Calculated properties

Compound  Space group  Case  Method  Calculated band-gap energy [eV]
HfRu2Sb2Zr  P-4m2, No. 115  uniaxial strain ε = +2.4% along [110]  LAK  0.00
HfNZr  Pmn21, No. 31  -  HSE12s+SOC  0.00
Al5As4InP2  P3m1, No. 156  -  r2SCAN  1.86
Ga2Pd2ScY  P-3m1, No. 164  -  HSE06  0.00
CHf3N3Nb  P3m1, No. 156  -  PBEsol  0.00
ScTaO4  Cmmm  -  SG4  2.59
VW  Pm-3m, No. 221  -  optB88-vdW+SOC  0.00
Ru3SnZr2  P-3m1, No. 164  -  HISS+SOC  1.21
BiLiS2  R-3m, No. 166  +1.5% (0001) biaxial strain, out-of-plane dimension fixed  DD-r2SCANH  2.16
Al5As4Bi3In2  R3m, No. 160  uniaxial strain ε = -1.6% along [1-100]  WC  0.00
L12 CrPt3  Pm-3m  -  HSE06  0.00
Sr4Au4AsP3  Imm2  -  PBEsol  0.00
Cd3Zn2S4Te  R3m  -  HISS+SOC  1.23
Al3InLa  I4mm, No. 107  -  r2SCAN  0.00
Na2UO4  I4/mmm  -  HSE06  4.12
Al2In3Zr3  P-62m, No. 189  -  HSE06  0.00